Calculated properties

Within DFT-r2SCAN, B2 CaPd (spin-orbit: if heavy) is found to have a ρ_ph(300 K) along the best-conducting direction (r2SCAN, SOC-corrected where applicable) of 7.29 micro-ohm cm, a resistivity along the most resistive direction divided by that along the least resistive (r²SCAN, any spin-orbit correction included) of 1.00, a phonon-limited resistivity at 77 K from the Ziman formula (r2SCAN, including any spin-orbit correction) of 1.54 micro-ohm cm, a relative increase in electron-phonon resistivity with temperature at 300 K in r²SCAN (spin-orbit correction included, if any) of 0.345 % per K, a Drude relaxation time at 300 K of 29.0 fs and a plasma energy ħω_p (r2SCAN) of 4.81 eV.

Within DFT-r2SCAN, Ca₈Pd₇Ag in #221 (spin-orbit: if heavy) is found to have a ρ_ph(300 K) along the best-conducting direction (r2SCAN, SOC-corrected where applicable) of 10.89 micro-ohm cm, a resistivity along the most resistive direction divided by that along the least resistive (r²SCAN, any spin-orbit correction included) of 1.00, a phonon-limited resistivity at 77 K from the Ziman formula (r2SCAN, including any spin-orbit correction) of 2.31 micro-ohm cm, a relative increase in electron-phonon resistivity with temperature at 300 K in r²SCAN (spin-orbit correction included, if any) of 0.345 % per K, a r2SCAN Drude scattering time τ of electrons at 300 K, including any SOC correction of 24.8 fs and a Drude plasma energy at the r2SCAN level, with any correction for the spin-orbit interaction of 4.26 eV.

ScMgB₄ in #191 (spin-orbit: if heavy) was studied in DFT-r2SCAN, where its ρ_ph(300 K) along the best-conducting direction (r2SCAN, SOC-corrected where applicable) equals 9.44 micro-ohm cm, its resistivity along the most resistive direction divided by that along the least resistive (r²SCAN, any spin-orbit correction included) equals 1.71, its phonon-limited electrical resistivity at 77 K from the Ziman formula equals 0.36 micro-ohm cm, its relative increase in electron-phonon resistivity with temperature at 300 K in r²SCAN (spin-orbit correction included, if any) equals 0.551 % per K, its r2SCAN Drude scattering time τ of electrons at 300 K, including any SOC correction equals 20.2 fs and its Drude plasma energy at the r2SCAN level, with any correction for the spin-orbit interaction equals 4.71 eV.

Mg₂Cu₃Zn in #166 (spin-orbit: if heavy) was studied in DFT-r2SCAN, where its ρ_ph(300 K) along the best-conducting direction (r2SCAN, SOC-corrected where applicable) equals 4.15 micro-ohm cm, its resistivity along the most resistive direction divided by that along the least resistive (r²SCAN, any spin-orbit correction included) equals 1.30, its phonon-limited resistivity at 77 K from the Ziman formula (r2SCAN, including any spin-orbit correction) equals 0.72 micro-ohm cm, its relative increase in electron-phonon resistivity with temperature at 300 K in r²SCAN (spin-orbit correction included, if any) equals 0.366 % per K, its r2SCAN Drude scattering time τ of electrons at 300 K, including any SOC correction equals 17.2 fs and its Drude plasma energy at the r2SCAN level, with any correction for the spin-orbit interaction equals 7.62 eV.

Mg₃B₅C in #38 (spin-orbit: if heavy) was studied in DFT-r2SCAN, where its ρ_ph(300 K) along the best-conducting direction (r2SCAN, SOC-corrected where applicable) equals 4.45 micro-ohm cm, its resistivity along the most resistive direction divided by that along the least resistive (r²SCAN, any spin-orbit correction included) equals 1.37, its phonon-limited resistivity at 77 K from the Ziman formula (r2SCAN, including any spin-orbit correction) equals 0.09 micro-ohm cm, its relative increase in electron-phonon resistivity with temperature at 300 K in r²SCAN (spin-orbit correction included, if any) equals 0.660 % per K, its r2SCAN Drude scattering time τ of electrons at 300 K, including any SOC correction equals 27.7 fs and its Drude plasma energy at the r2SCAN level, with any correction for the spin-orbit interaction equals 5.87 eV.

Rh₃In₃Ge₄ in #229 (spin-orbit: if heavy) was studied in DFT-r2SCAN, where its ρ_ph(300 K) along the best-conducting direction (r2SCAN, SOC-corrected where applicable) equals 33.91 micro-ohm cm, its resistivity along the most resistive direction divided by that along the least resistive (r²SCAN, any spin-orbit correction included) equals 1.00, its phonon-limited resistivity at 77 K from the Ziman formula (r2SCAN, including any spin-orbit correction) equals 5.87 micro-ohm cm, its relative increase in electron-phonon resistivity with temperature at 300 K in r²SCAN (spin-orbit correction included, if any) equals 0.355 % per K, its r2SCAN Drude scattering time τ of electrons at 300 K, including any SOC correction equals 13.0 fs and its plasma energy ħω_p (r2SCAN) equals 3.33 eV.

Nb₃Si₂ in #127 was studied in DFT-r2SCAN, where its ρ_ph(300 K) along the best-conducting direction (r2SCAN, SOC-corrected where applicable) equals 36.54 micro-ohm cm.

Ti₂CH₂ in #164 (spin-orbit: if heavy) was studied in DFT-r2SCAN, where its ρ_ph(300 K) along the best-conducting direction (r2SCAN, SOC-corrected where applicable) equals 8.00 micro-ohm cm, its resistivity along the most resistive direction divided by that along the least resistive (r²SCAN, any spin-orbit correction included) equals 1.01, its phonon-limited resistivity at 77 K from the Ziman formula (r2SCAN, including any spin-orbit correction) equals 0.35 micro-ohm cm, its relative increase in electron-phonon resistivity with temperature at 300 K in r²SCAN (spin-orbit correction included, if any) equals 0.515 % per K, its r2SCAN Drude scattering time τ of electrons at 300 K, including any SOC correction equals 41.8 fs and its plasma energy ħω_p (r2SCAN) equals 3.82 eV.

Within DFT-r2SCAN, ordered Ba₀.₅Ca₀.₅Ag₂ in #191 (spin-orbit: if heavy) is found to have a ρ_ph(300 K) along the best-conducting direction (r2SCAN, SOC-corrected where applicable) of 10.71 micro-ohm cm, a resistivity along the most resistive direction divided by that along the least resistive (r²SCAN, any spin-orbit correction included) of 3.03, a phonon-limited resistivity at 77 K from the Ziman formula (r2SCAN, including any spin-orbit correction) of 3.08 micro-ohm cm, a relative increase in electron-phonon resistivity with temperature at 300 K in r²SCAN (spin-orbit correction included, if any) of 0.341 % per K, a r2SCAN Drude scattering time τ of electrons at 300 K, including any SOC correction of 19.5 fs and a Drude plasma energy at the r2SCAN level, with any correction for the spin-orbit interaction of 4.27 eV.

ScZr3N4 in Pm-3m was studied in DFT-r2SCAN, where its ρ_ph(300 K) along the best-conducting direction (r2SCAN, SOC-corrected where applicable) equals 12.72 micro-ohm cm.

Within DFT-r2SCAN, Nb₅TcNi₂B₆ in #8 (spin-orbit: if heavy) is found to have a ρ_ph(300 K) along the best-conducting direction (r2SCAN, SOC-corrected where applicable) of 31.13 micro-ohm cm, a resistivity along the most resistive direction divided by that along the least resistive (r²SCAN, any spin-orbit correction included) of 1.82, a phonon-limited resistivity at 77 K from the Ziman formula (r2SCAN, including any spin-orbit correction) of 3.12 micro-ohm cm, a relative increase in electron-phonon resistivity with temperature at 300 K in r²SCAN (spin-orbit correction included, if any) of 0.446 % per K, a r2SCAN Drude scattering time τ of electrons at 300 K, including any SOC correction of 14.2 fs and a Drude plasma energy at the r2SCAN level, with any correction for the spin-orbit interaction of 2.88 eV.

Within DFT-r2SCAN, TiNbC₂ in #166 (spin-orbit: if heavy) is found to have a ρ_ph(300 K) along the best-conducting direction (r2SCAN, SOC-corrected where applicable) of 18.11 micro-ohm cm, a resistivity along the most resistive direction divided by that along the least resistive (r²SCAN, any spin-orbit correction included) of 1.06, a phonon-limited resistivity at 77 K from the Ziman formula (r2SCAN, including any spin-orbit correction) of 1.41 micro-ohm cm, a relative temperature coefficient of the electron-phonon resistivity, d(ln ρ)/dT, at 300 K of 0.465 % per K, a r2SCAN Drude scattering time τ of electrons at 300 K, including any SOC correction of 7.4 fs and a Drude plasma energy at the r2SCAN level, with any correction for the spin-orbit interaction of 5.92 eV.